Calculated properties

amorphous SiO2 with 4.1 OH per nm², isopropoxodimethylaluminium adsorbed, 1.45 nm² cell, gas at 10 Pa; transition-state theory on optB88-vdW//r2SCAN+rVV10 (remark: not checked against measurements; one patch of a glass that a learned potential made; the reference surface relaxed to a lower form; the slab has a lower form); log10 of the equilibrium fractional coverage by the intact molecule, ignoring reactions (250 °C): 0.0
dissociative ionization of gaseous YCl3(AsH3) into YCl2(AsH3) + Cl⁺ + 2 e⁻ by electron impact; ωB97M-V//ωB97X-D3(BJ) (remark: not checked against measurements); thermochemical threshold energy at 0 K: 18.73 eV
glassy Zr2Al2O7, reaction Zr-O + H2O → Zr-OH + H-O of one molecule with one Zr-O bond, at one 2.06 Å bond picked as typical, with the attacked Zr bonded to 8 O, and the leaving O to 3 Zr at angles of 111° and 121° to the bond; rev-vdW-DF2 on r2SCAN+rVV10 geometries (remark: barely checked against measurements; a learned potential made the glass; other bonds change too; probably about 0.2 eV too low, to judge by coupled cluster on molecules; the search is unsure in glasses with a metal; the highest of 2 saddles; the attacked bond doesn't fully break; a higher saddle may lie on the way); transition-state energy (relative to the free gas and the empty glass): 2.02 eV
V_O + F near the interface of a-Al2O3 on a-InGaZn4O7, 0.7 Å into the amorphous Al2O3 from interface 1; HISS (remark: one site in one model; shallow levels aren't counted); stable charge across the gap of amorphous InGaZn4O7: 1 e
alpha-Ca; RPBE (remark: not checked against measurements); squared Drude plasma energy: 19.7 eV²
gaseous Hf(NMe2)3(OMe), name: tris(dimethylamido)(methoxo)hafnium; B2GP-PLYP-D3(BJ)//ωB97X-D3(BJ) (remark: not checked against measurements); vertical ionization energy: 7.72 eV; adiabatic ionization energy: 6.97 eV
bare amorphous HfO2 surface, etch step COF2(g) → COF (on 1 Hf and 1 O) + F (on 2 Hf) (COF2 breaking its C-F bond), 1.19 nm² cell; ωB97M-V//r2SCAN+rVV10 (remark: not checked against measurements; one patch of a glass that a learned potential made); adsorption energy before reaction (negative if bound): -1.18 eV; reaction energy (from the separated reactants to the product): -2.95 eV
gas-phase reaction BiCl2(NH2) → BiCl2 + NH2; a collision-limit estimate on PBE0-D3(BJ) (remark: not checked against measurements); log10 of an upper bound on the high-pressure rate constant in s⁻¹ (200 °C): -7.6; log10 of an upper bound on the high-pressure rate constant in s⁻¹ (300 °C): -3.2; log10 of an upper bound on the high-pressure rate constant in s⁻¹ (400 °C): -0.1
gas-phase ion-pair dissociation e⁻ + WCl(NH2) → W(NH2)⁺ + Cl⁻ + e⁻; ωB97M-V//ωB97X-D3(BJ) (remark: not checked against measurements; a ground state's spin is unsure); thermochemical threshold energy at 0 K: 7.90 eV
c-Si, defect pair of S at a substitutional site and Cl at an interstitial site, charge 0, spin 1/2, about Cs symmetry, nucleus: Si with 4 Si at 2.35 to 2.36 Å, 3.4 Å from the atom with the most spin; r2SCAN on HSE06 geometries; net spin on the atom (in its Voronoi cell): 0.022 electrons
the reaction Al(N(CH3)2)(Cp)* → Al(N(CH3)2)* + (Cp)* on Al/Ni-terminated NiAl(110); RPBE//rev-vdW-DF2 (remark: this method puts whole depositions too far uphill); reaction energy (each species adsorbed separately): 0.55 eV
4H-SiC(0001), with one H on each top Si atom, after adsorbing 2.0 O per nm², 0.98 nm² cell; r2SCAN+rVV10 (remark: a rebuilt layer, which a real surface needn't reach; on the hexagonally stacked one of this polytype's two terraces); number of broken back bonds in the cell: 12